Calculated properties

Calculations on GaO in F-43m, no. 216 with PBEsol yield a formation energy from the elements of -1.07 eV/atom.
Calculations on Cu2VTe4 in P-42m with r²SCAN (remark: doubtful: it includes the strain energy of another functional's geometry) yield a formation energy from the elements of -0.20 eV/atom.